Simulation summary

cubic PtCo<sub>6</sub>Y<sub>12</sub> (#204)
functional: r2SCAN meta-GGA
N(E<sub>F</sub>) including spin-orbit coupling: 0.84 per eV per atom
SOC-corrected cohesive energy: 4.46 eV atom⁻¹

trigonal PuCa<sub>2</sub>Cs<sub>3</sub>Cl<sub>9</sub> (#164)
functional: r2SCAN+rVV10
V/N: 32.2 Å³/atom

NiP2O7 (C2)
functional: HSE06 hybrid DFT
theoretical E<sub>g</sub>: 1.35 eV

tetragonal In<sub>2</sub>Mg<sub>6</sub>N (#123)
functional: r2SCAN meta-GGA
perceptual lightness L*: 85
CIELAB red-green coordinate a*: -4
b* value: 1
CIE 1976 a,b chroma: 4

trigonal IrFe<sub>2</sub>Ba<sub>3</sub>O<sub>9</sub> (#164)
functional: r2SCAN+U
energy above hull (E<sub>hull</sub>): 9 meV atom⁻¹
crystal density: 7.23 g/cm^3
formation energy per atom including spin-orbit coupling: -2.200 eV atom⁻¹

orthorhombic NiBaF<sub>5</sub> (#71)
functional: r2SCAN+U
mean Bader atomic volume of barium: 22.6 Å3
mean Bader atomic volume of nickel: 7.2 Å3
mean Bader atomic volume of fluorine: 12.8 Å3

orthorhombic Ga<sub>2</sub>CaO<sub>4</sub> (#57)
functional: r2SCAN meta-GGA
conduction-band density-of-states effective mass: 0.33 m_e
conduction-band effective DOS at room temperature: 4.7e+18 per cm³
energy separation between the two lowest conduction bands: 1.60 eV
m<sub>h</sub>*: 6.4 m_e
hole DOS mass m<sub>dh</sub>: 7.8 m_e
N<sub>v</sub> at room temperature: 5.5e+20 per cm³

hexagonal GaTa<sub>4</sub>SiC<sub>2</sub> (#187)
functional: r2SCAN meta-GGA
N(E<sub>F</sub>) including spin-orbit coupling: 0.31 per eV per atom

Ca2RhPd3Ge4 (P-4m2)
functional: r2SCAN meta-GGA
4p-projected electron count per Ge site in the occupied bands: 3.0
Ge 4p-band center vs. E<sub>F</sub> (occupied states): -3.43 eV

Sc2Ni3Rh3 (Pmmm)
functional: r2SCAN meta-GGA
Curie temperature T<sub>C</sub>: 321 K
molecular-field ordering temperature: 422 K
Weiss constant θ: 405 K
magnon energy bandwidth: 718 meV

tetragonal ZnLa<sub>2</sub> (#123)
functional: r2SCAN meta-GGA
V/N: 30.5 Å³/atom

Sr2GeSe3 (C2/c)
functional: HSE06 hybrid DFT
theoretical E<sub>g</sub>: 2.81 eV

Ca5AlTi3NbSi5O25 (P-1)
functional: r2SCAN meta-GGA
energy offset between the first and second valence bands: 0.01 eV

orthorhombic In<sub>2</sub>Au<sub>2</sub>Mg (#59)
functional: r2SCAN meta-GGA
5d-projected electron count per Au site in the occupied bands: 9.7
Au 5d-band center vs. E<sub>F</sub> (occupied states): -5.20 eV
5s-projected electron count per In site in the occupied bands: 1.3
In 5s-band center vs. E<sub>F</sub> (occupied states): -5.77 eV
5p-projected electron count per In site in the occupied bands: 2.4
In 5p-band center vs. E<sub>F</sub> (occupied states): -3.42 eV

rhombohedral AgPt<sub>2</sub>PdSc<sub>4</sub> (#166)
functional: r2SCAN meta-GGA
absorption cross section per unit volume of a small sphere in water from 400 to 700 nm: 29 μm²/μm³
absorption cross section per unit volume of a small sphere in water from 700 to 1350 nm: 7.6 μm²/μm³

CuTcCl6 (C2/m)
functional: r2SCAN+rVV10
magnetic moment: 0.00 μB per atom

RbK3ZnSb2 (P6_3/mmc, hexagonal)
functional: r2SCAN+rVV10
E<sub>form</sub>: -0.55 eV atom⁻¹

RaMgSi (P4/nmm)
functional: r2SCAN meta-GGA
reflectance (λ = 450 nm): 48 %
reflectance (λ = 550 nm): 50 %
reflectance (λ = 633 nm): 50 %
reflectance (λ = 650 nm): 50 %

tetragonal CoFeCaB<sub>2</sub> (#119)
functional: r2SCAN meta-GGA
max. atomic-sphere spin moment m<sub>s</sub>: 1.22 Bohr magnetons

monoclinic AcCe<sub>2</sub>LaN<sub>4</sub> (#10)
functional: r2SCAN meta-GGA
2p-projected electron count per N site in the occupied bands: 3.9
N 2p-band center vs. E<sub>F</sub> (occupied states): -2.53 eV

monoclinic Rh<sub>2</sub>Ca<sub>3</sub>Sr<sub>2</sub> (#12)
functional: r2SCAN meta-GGA
worst-axis resistivity scaling figure of merit ρ<sub>0</sub> × λ: 29.4 ×10⁻¹⁶ Ω m²

monoclinic NH<sub>4</sub>Gd(C<sub>2</sub>O<sub>4</sub>)<sub>2</sub>·H<sub>2</sub>O (#13)
functional: r2SCAN+rVV10
electric field gradient V<sub>zz</sub> at N: 0.20 ×10²¹ V/m²
asymmetry parameter of the electric field gradient at N: 0.11
N quadrupolar coupling constant C<sub>Q</sub> (absolute value): 0.099 MHz
highest N NQR frequency: 0.077 MHz
electric field gradient V<sub>zz</sub> at Gd: -3.92 ×10²¹ V/m²
asymmetry parameter of the electric field gradient at Gd: 0.59

tetragonal K<sub>2</sub>RbTeF (#123)
functional: r2SCAN+rVV10
electric field gradient V<sub>zz</sub> at Rb: -3.51 ×10²¹ V/m²
asymmetry parameter of the electric field gradient at Rb: 0.00
Rb quadrupolar coupling constant C<sub>Q</sub> (absolute value): 11.3 MHz
highest Rb NQR frequency: 5.66 MHz
electric field gradient V<sub>zz</sub> at K: -1.85 ×10²¹ V/m²
asymmetry parameter of the electric field gradient at K: 0.02

monoclinic Ag<sub>2</sub>La<sub>4</sub>N (#12)
functional: r2SCAN meta-GGA
shear modulus: 17.0 GPa
Young's modulus of elasticity: 46.1 GPa
Poisson ratio: 0.36
crystal density: 6.89 g/cm^3
bulk modulus (K): 53.2 GPa
universal anisotropy index A^U: 0.94

monoclinic NaHfO<sub>5</sub>P (#15)
functional: r2SCAN meta-GGA
⟨q<sub>Bader</sub>⟩(Na): 0.90 e
⟨q<sub>Bader</sub>⟩(Hf): 2.78 e
⟨q<sub>Bader</sub>⟩(P): 3.89 e
⟨q<sub>Bader</sub>⟩(O): -1.51 e

HfRuZn4 (F-43m)
functional: r2SCAN meta-GGA
energy above hull (E<sub>hull</sub>): 0.0 meV atom⁻¹
cohesive energy (E<sub>coh</sub>): 3.47 eV atom⁻¹
crystal density: 10.55 g/cm^3
formation energy per atom including spin-orbit coupling: -0.381 eV atom⁻¹

cubic RhRuHf<sub>2</sub> (#225)
functional: r2SCAN meta-GGA
N(E<sub>F</sub>) including spin-orbit coupling: 0.75 per eV per atom
SOC-corrected cohesive energy: 6.71 eV atom⁻¹

tetragonal Ru<sub>2</sub>Y<sub>2</sub>La (#127)
functional: r2SCAN meta-GGA
ε′(633 nm): 0.79
ε<sub>2</sub> at 633 nm: 26

monoclinic Sn<sub>4</sub>PdRh<sub>2</sub> (#12)
functional: r2SCAN meta-GGA
mean Bader atomic volume of rhodium: 19.4 Å3
mean Bader atomic volume of palladium: 20.1 Å3
mean Bader atomic volume of tin: 20.9 Å3

cubic Pb<sub>2</sub>Ca<sub>6</sub>NF (#225)
functional: r2SCAN meta-GGA
V/N: 23.7 Å³/atom

monoclinic MnSbSe (#14)
functional: r2SCAN meta-GGA
⟨q<sub>Bader</sub>⟩(Mn): 0.93 e
⟨q<sub>Bader</sub>⟩(Sb): -0.07 e
⟨q<sub>Bader</sub>⟩(Se): -0.86 e

Ba2PdCu (P21/m)
functional: r2SCAN meta-GGA
free-carrier plasma frequency: 3.38 eV
√⟨v_F²⟩: 4.62 ×10⁵ m/s
interconnect figure of merit ρλ: 21.1 ×10⁻¹⁶ Ω m²
ω<sub>p</sub>,min: 2.84 eV
ħω_p (max): 3.89 eV
resistivity–mean free path product along the best axis: 17.1 ×10⁻¹⁶ Ω m²